Simulation summary

Li2PdSi (#166) / r2SCAN / phonon-limited resistivity at 300 K along the most conductive direction (r2SCAN, with any spin-orbit correction): 12.32 micro-ohm cm